| Formula | System | Theory | Remark | Result |
|---|---|---|---|---|
| hydrogenated a-Si containing 10 atomic percent hydrogen (represented by H12Si108) | reaction Si-H + H2 → Si-H + H2 of one molecule with one Si-H bond, at one 1.49 Å bond picked for a low transition state, with the attacked Si bonded to 2 H and 2 Si, and the leaving H to 1 Si | transition-state theory on r²SCAN+rVV10 | not checked against measurements; a learned potential made the glass; other bonds change too; some cells of the glass have a lower form; the highest of 2 saddles; rough, as the saddle's unstable mode wasn't resolved; a higher saddle may lie on the way; no tunnelling or back reaction | decadic logarithm of the rate in s⁻¹, normalised per bond, with the dissolved molecules in equilibrium with 1 bar of gas at 400 °C -7.7; decadic logarithm of the rate in s⁻¹, normalised per bond, with the dissolved molecules in equilibrium with 1 bar of gas at 900 °C -1.5 |
| glassy CaMgSi2O6 | reaction Mg-O + H2O → Mg-OH + H-O of one molecule with one Mg-O bond, at one 2.02 Å bond picked for a low transition state and for a low product, with the attacked Mg bonded to 5 O, and the leaving O to 1 Si, 1 Mg and 1 Ca at angles of 88° and 118° to the bond | transition-state theory on r²SCAN+rVV10 | not checked against measurements; a learned potential made the glass; other bonds change too; may be several orders of magnitude too high; the search is unsure in glasses with a metal; the attacked bond doesn't fully break; includes a lasting rearrangement of the glass; no tunnelling or back reaction | decadic logarithm of the rate in s⁻¹, normalised per bond, with the dissolved molecules in equilibrium with 1 bar of gas at 25 °C 8.8 |
| B- and P-doped silica glass with B:P:Si = 3:2:14 (simulated as Si28B6P4O75) | reaction Si-O + NH3 → Si-NH2 + H-O of one molecule with one Si-O bond, one representative site, d(Si–O) = 1.64 Å, ∠Si–O–Si = 128°, attacked Si bound to 4 O, leaving O to 2 Si | transition-state theory on r²SCAN+rVV10 | not checked against measurements; the glass is a bond-switching model; other bonds change too; rough, as the saddle's unstable mode wasn't resolved; no tunnelling or back reaction | decadic logarithm of the rate in s⁻¹, normalised per bond, with the dissolved molecules in equilibrium with 1 bar of gas at 400 °C -8.2; decadic logarithm of the rate in s⁻¹, normalised per bond, with the dissolved molecules in equilibrium with 1 bar of gas at 900 °C -2.6 |
| amorphous Hf2Si2O5N2 | reaction Si-N + NH3 → Si-NH2 + H-N of one molecule with one Si-N bond, at one 1.7 Å bond picked as typical, with the attacked Si bonded to 2 O and 2 N, and the leaving N to 3 Si at angles of 122° and 123° to the bond | transition-state theory on r²SCAN+rVV10 | not checked against measurements; a learned potential made the glass; other bonds change too; may be several orders of magnitude too high; the search is unsure in glasses with a metal; rough, as the saddle's unstable mode wasn't resolved; the attacked bond doesn't fully break; a higher saddle may lie on the way; no tunnelling or back reaction | decadic logarithm of the rate in s⁻¹, normalised per bond, with the dissolved molecules in equilibrium with 1 bar of gas at 25 °C -48.0 |
| glassy MgSiO3 | reaction Si-O + H2O → Si-OH + H-O of one molecule with one Si-O bond, single typical site, bond length 1.62 Å, target Si coordination: 4 O, leaving O coordination: 1 Si and 2 Mg, angles to the bond at O: 98°, 130° | transition-state theory on r²SCAN+rVV10 | not checked against measurements; a learned potential made the glass; other bonds change too; the search is unsure in glasses with a metal; rough, as the saddle's unstable mode wasn't resolved; the attacked bond doesn't fully break; no tunnelling or back reaction | decadic logarithm of the rate in s⁻¹, normalised per bond, with the dissolved molecules in equilibrium with 1 bar of gas at 400 °C -8.8; decadic logarithm of the rate in s⁻¹, normalised per bond, with the dissolved molecules in equilibrium with 1 bar of gas at 900 °C -3.0 |
| amorphous Al2O3 | reaction Al-O + CH3OH → Al-OCH3 + H-O of one molecule with one Al-O bond, at one 1.91 Å bond picked as typical, with the attacked Al bonded to 5 O, and the leaving O to 4 Al at angles of 91°, 92° and 156° to the bond | transition-state theory on r²SCAN+rVV10 | not checked against measurements; a learned potential made the glass; other bonds change too; the search is unsure in glasses with a metal; the attacked bond doesn't fully break; includes a lasting rearrangement of the glass; no tunnelling or back reaction | decadic logarithm of the rate in s⁻¹, normalised per bond, with the dissolved molecules in equilibrium with 1 bar of gas at 400 °C -29.3; decadic logarithm of the rate in s⁻¹, normalised per bond, with the dissolved molecules in equilibrium with 1 bar of gas at 900 °C -15.6 |